Calculated properties

Within DFT (LDA), yttrium-doped Hf0.5Zr0.5O2 in the polar Pca2_1 phase, Y on 6.25% of cation sites with compensating V_O on 1.56% of O sites (biaxially strained (+1%) (111) film, single Hf15Zr15Y2O63 SQS, coherent polarization reversal through the tetragonal structure) (remark: not checked against measurements) is found to have a ferroelectric switching barrier of 38.9 meV per formula unit, an energy difference between the reversed and initial states at fixed dopant positions of 12.4 meV per formula unit and a spontaneous polarization Ps (half the switched charge along c) of 49.2 μC cm⁻².

Within DFT (LDA), polar orthorhombic (Pca21) Hf0.5Zr0.5O2 with Gd on 6.25% of the cation sites, Ga on 6.25% of the cation sites and compensating vacancies on 3.12% of the O sites (stress-free, one quasi-random Hf14Zr14Gd2Ga2O62 cell, uniform polarization reversal with oxygen crossing the cation planes, through Pbcm) (remark: not checked against measurements; includes an atom's hop to another site) is found to have a ferroelectric switching barrier of 145.9 meV per formula unit, an energy difference between the reversed and initial states at fixed dopant positions of 5.2 meV per formula unit and a spontaneous polarization Ps (half the switched charge along c) of 71.9 μC cm⁻².

polar orthorhombic (Pca21) Hf0.5Zr0.5O2 with Si on 6.25% of the cation sites ((001) film at -2% biaxial strain, one quasi-random Hf15Zr15Si2O64 cell, uniform polarization reversal with oxygen crossing the cation planes, through Pbcm) was studied in r2SCAN+rVV10 (remark: not checked against measurements), where its ferroelectric switching barrier equals 159.1 meV per formula unit, its energy difference between the reversed and initial states at fixed dopant positions equals -5.6 meV per formula unit and its spontaneous polarization Ps (half the switched charge along c) equals 79.2 μC cm⁻².

Y,Mo-codoped polar orthorhombic ZrO2 (Pca2₁) with 12.5% Y and 6.25% Mo on the cation sites (fully relaxed, one Zr26Y4Mo2O64 SQS, uniform switching through the tetragonal P4_2/nmc structure) was studied in HSE06 on r2SCAN+rVV10 geometries (remark: not checked against measurements; the path passes a structure below both polar states; probably an upper bound), where its ferroelectric switching barrier equals 9.2 meV per formula unit.

Within DFT (LDA), polar orthorhombic (Pca21) ZrO2 with uncompensated vacancies on 1.56% of the O sites (stress-free, Zr32O63 cell, uniform polarization reversal with oxygen crossing the cation planes, through Pbcm) (remark: not checked against measurements) is found to have a ferroelectric switching barrier of 116.8 meV per formula unit, an energy difference between the reversed and initial states at fixed dopant positions of 0.2 meV per formula unit and a spontaneous polarization Ps (half the switched charge along c) of 64.9 μC cm⁻².

polar orthorhombic Hf0.5Zr0.5O2 whose cation sites are 3.12% Gd and 3.12% Sc, with 1.56% of the O sites vacant to compensate (fully relaxed, one Hf15Zr15GdScO63 SQS, uniform switching through the tetragonal P4_2/nmc structure) was studied in DFT (PBEsol) (remark: not checked against measurements), where its ferroelectric switching barrier equals 40.2 meV per formula unit, its energy difference between the reversed and initial states at fixed dopant positions equals 11.7 meV per formula unit and its spontaneous polarization Ps (half the switched charge along c) equals 49.1 μC cm⁻².

Within HSE06 on r2SCAN+rVV10 geometries, barium-doped HfO2 in the polar Pca2_1 phase, Ba on 3.12% of cation sites with compensating V_O on 1.56% of O sites (biaxially strained (0%) (111) film, single Hf31BaO63 SQS, coherent polarization reversal, O-crossing path through Pbcm (cation planes traversed)) (remark: not checked against measurements) is found to have a ferroelectric switching barrier of 183.0 meV per formula unit.

polar orthorhombic (Pca21) HfO2 with Ce on 37.5% of the cation sites (stress-free, one quasi-random Hf20Ce12O64 cell, uniform polarization reversal through the tetragonal structure) was studied in DFT (r2SCAN) (remark: not checked against measurements; the polar phase is strongly distorted), where its ferroelectric switching barrier equals 8.5 meV per formula unit, its energy difference between the reversed and initial states at fixed dopant positions equals -8.6 meV per formula unit and its spontaneous polarization Ps (half the switched charge along c) equals 31.1 μC cm⁻².

magnesium-doped ZrO2 in the polar Pca2_1 phase, Mg on 3.12% of cation sites with compensating V_O on 1.56% of O sites (biaxially strained (+2%) (111) film, single Zr31MgO63 SQS, coherent polarization reversal, O-crossing path through Pbcm (cation planes traversed)) was studied in DFT (r2SCAN) (remark: not checked against measurements), where its ferroelectric switching barrier equals 149.7 meV per formula unit, its energy difference between the reversed and initial states at fixed dopant positions equals -2.2 meV per formula unit and its spontaneous polarization Ps (half the switched charge along c) equals 71.7 μC cm⁻².

calcium-doped Hf0.5Zr0.5O2 in the polar Pca2_1 phase, Ca on 3.12% of cation sites with compensating V_O on 1.56% of O sites (biaxially strained (-3%) (001) film, single Zr16Hf15CaO63 SQS, coherent polarization reversal through the tetragonal structure) was studied in DFT (PBEsol) (remark: not checked against measurements), where its ferroelectric switching barrier equals 48.8 meV per formula unit, its energy difference between the reversed and initial states at fixed dopant positions equals 22.1 meV per formula unit and its spontaneous polarization Ps (half the switched charge along c) equals 57.7 μC cm⁻².

wz-AlN:B,Y with 12.5% B and 12.5% Y as percentages of all cation sites (stress-free, single Al36B6Y6N48 special quasirandom structure, collective polarization reversal through the hexagonal-BN-like intermediate) was studied in DFT (PBEsol) (remark: not checked against measurements), where its ferroelectric switching barrier equals 241.5 meV per formula unit and its energy difference between the reversed and initial states at fixed dopant positions equals -14.3 meV per formula unit.

Within r2SCAN+rVV10, antimony-doped ZrO2 in the polar Pca2_1 phase, Sb on 6.25% of cation sites with compensating V_O on 1.56% of O sites (stress-free boundary conditions, one quasirandom Zr30Sb2O63 simulation cell, whole-cell polarization switching that swaps polar and spacer layers) (remark: not checked against measurements) is found to have a ferroelectric switching barrier of 50.6 meV per formula unit, an energy difference between the reversed and initial states at fixed dopant positions of 24.6 meV per formula unit and a spontaneous polarization Ps (half the switched charge along c) of 46.6 μC cm⁻².

Within r2SCAN+rVV10, w-GaN with 41.7% Sc on the cation sublattice, ordered as complete columns parallel to c (σ = 0, Ga28Sc20N48 cell, uniform +P → layered hexagonal → −P switching) (remark: not checked against measurements) is found to have a ferroelectric switching barrier of 146.0 meV per formula unit and an energy difference between the reversed and initial states at fixed dopant positions of -0.1 meV per formula unit.

wz-GaN:Zn,Ta with 8.33% Zn and 4.17% Ta as percentages of all cation sites (zero stress, single Ga42Zn4Ta2N48 SQS, lowest-energy unconstrained switching path found, 48 f.u. reversed) was studied in DFT (r2SCAN) (remark: not checked against measurements), where its ferroelectric switching barrier equals 108.2 meV per formula unit.

AlN (wurtzite), B content 4.17% of cation sites ((0001) film, -1% biaxial strain, Al46B2N48 SQS cell, homogeneous polarization switching via the h-BN-like structure) was studied in DFT (r2SCAN) (remark: not checked against measurements), where its ferroelectric switching barrier equals 499.2 meV per formula unit and its energy difference between the reversed and initial states at fixed dopant positions equals 0.0 meV per formula unit.

Ga0.75Sc0.25N (wurtzite), Y content 8.33% of cation sites (stress-free, single Ga32Sc12Y4N48 special quasirandom structure, collective polarization reversal through the hexagonal-BN-like intermediate) was studied in r2SCAN+rVV10 (remark: not checked against measurements), where its ferroelectric switching barrier equals 219.8 meV per formula unit and its energy difference between the reversed and initial states at fixed dopant positions equals 9.3 meV per formula unit.